{"compound": "cubic Zr3Ni3As4", "space_group": "I-43d, No. 220", "method": "HSE06", "calculated bandgap energy [eV]": 1.10}
{"compound": "triclinic AgMnF6", "space_group": "P-1, No. 2", "method": "HSE06", "calculated bandgap energy [eV]": 2.29}
{"compound": "cubic CaAgP", "space_group": "F-43m, No. 216", "method": "HSE06", "calculated bandgap energy [eV]": 1.36}
{"compound": "C10H14Cl4CoN4", "space_group": "C2/c", "method": "HSE06", "calculated bandgap energy [eV]": 3.99}